compound, space group, system, method, remark, result, measured
triclinic K₂Sb₂SeTe₃, P1, "neutral selenium antisite on the tellurium site (SeTe) (site 2 of 3), 32-site supercell", PBEsol, -, calculated maximum bandgap in the neighbourhood of the Fermi energy 0.886 eV; calculated highest occupied to lowest unoccupied eigenvalue gap 0.886 eV, -
PdNi2, P-3m1, "(10-10) surface, 9.0 Å film", r²SCAN, -, calculated bandgap 0.0 eV, -
tetragonal CaCl₂(101) slab, -, 10.4 Å slab, r²SCAN, "doubtful: the cells may differ in a second way, such as a distortion that only some of them made, so their differences needn't come from the stated change", surface energy per unit area 0.4 J m-2, -
tetragonal Zr₄N₃, I4/mmm, -, r2SCAN+D3(BJ), -, ΔE_f -1.7 eV atom⁻¹, -
orthorhombic ZrTi₂WN₂(010) slab, Amm2, 6.9 Å slab, PBEsol, -, WF 3.7 eV, -
orthorhombic Au₄InSn₂, Pbam, "mercury on the indium site (HgIn), substitution level 1/4", PBEsol, -, ΔE_sub 0.5 eV, -
Mg2Cd2S3Se, Cmmm, "neutral Se vacancy, 32-atom cell, from the pure elements", LDA, doubtful: it includes the strain energy of another functional's geometry, formation enthalpy 2.9 eV, -
Ga7AlAs7Sb, R3m, "neutral Sb-on-Ga antisite (site 3 of 7), 48-atom cell", PBEsol, doubtful, total magnetization of the cell 0.247 μB; maximum spin magnetic moment on a single atom 0.029 μB, -
tetragonal Sc₃NbPd₁₂, P4/mmm, "neutral missing palladium atom (VPd) (site 3 of 5), 32-atom cell, μ_i = μ_i(pure element)", PBEsol, -, formation enthalpy 2.1 eV, -
cubic KHgTlTe, F4̄3m, "bismuth on the tellurium site (BiTe), substitution level 1/8", r2SCANh, "doubtful: the k-mesh, or the interpolation on it, may be too coarse", calculated maximum bandgap in the neighbourhood of the Fermi energy 0.811 eV, -
orthorhombic FeCoNi₃(110) slab, Cmcm, 13.8 Å slab, PBEsol, -, density of states N(E) averaged over approximately E_F ± 0.2 eV 1.034 states/eV per atom; spin polarization around the Fermi energy -69.29 %; maximum spin magnetic moment on a single atom 2.878 μB, -
scheelite-type ScVO₄, -, "tellurium on the scandium site (Te_{Sc}), substitution level 1/10", r²SCAN, -, total magnetization of the cell 1 μB; maximum spin magnetic moment on a single atom 0.161 μB, -
tetragonal Y₃ZrRh₄, P4/mmm, "neutral missing rhodium atom (VRh) (8-fold site), 32-atom cell, μ_i = μ_i(pure element)", r²SCAN, -, formation enthalpy 1.7 eV, -
hexagonal Y₆PdBi₂, P6̄2m, -, PET-MAD-S 1.6 (machine-learned potential), -, lowest Γ-point phonon frequency excluding acoustic modes (imaginary reported as negative) 55.46 cm⁻¹, -
hexagonal ZrNi₂Sn(101̄0) slab, P6₃/mmc, 3.7 Å slab, HSE06, doubtful: it includes the strain energy of another functional's geometry, surface energy per unit area 2.2 J m-2, -
monoclinic AgCuAlGaSe₄, Pm, -, PBEsol+D3(BJ), -, energy relative to the composition-weighted average of AgCuAl₂Se₄ and AgCuGa₂Se₄ in their Amm2 forms 1.058 meV/atom, -
trigonal Sr₃Fe₂CoO₉, P3̄m1, "tantalum on the strontium site (TaSr) (site 1 of 2), substitution level 1/9", mBEEF, -, density of states N(E) averaged over approximately E_F ± 0.4 eV 0.207 states/eV per atom; spin polarization around the Fermi energy 1.95 %; total magnetization of the cell 24 μB; maximum spin magnetic moment on a single atom 3.255 μB, -
orthorhombic TiSiC₂, Pmc2₁, "vanadium on the titanium site, substitution level 1/8", r²SCAN, -, calculated maximum bandgap in the neighbourhood of the Fermi energy 0.729 eV; calculated highest occupied to lowest unoccupied eigenvalue gap 0.000 eV, -
Y2BiO2, I4/mmm, "Zn substituting for Bi, 1 in 5", r²SCAN, -, cell parameter a 3.892 angstrom; lattice parameter c 13.09 angstrom; average nearest-neighbor distance at the 20-coordinate dopant site 3.677 angstrom; per-atom volume change ΔV/V_0 -1.797 %, -
MnIr2Al4, R-3m, -, optB88-vdW, -, magnetic moment per atom 0.4 μB per atom, -
PtS, P42/m, "Ru substituting for Pt (site 3 of 3), 12.5% Ru", HSE06, -, calculated maximum bandgap in the neighbourhood of the Fermi energy 0.367 eV; calculated highest occupied to lowest unoccupied eigenvalue gap 0.367 eV, undoped PtS (P42/mmc): optical gap = 0.8 eV (298 K)
YSi3, I4/mmm, "Mo substituting for Y (site 2 of 2), 6.25% Mo", PBEsol, -, density of states N(E) averaged over approximately E_F ± 0.4 eV 0.379 states/eV per atom, -
tetragonal CsAlTe₂(100) slab, I4/mcm, 13.5 Å slab, vdW-DF3-opt2, -, VBM depth below vacuum 5.3 eV, -
trigonal AgInTe₂(112̄0) slab, P3m1, 6.8 Å slab, PBEsol, -, surface energy per unit area 0.2 J m-2, -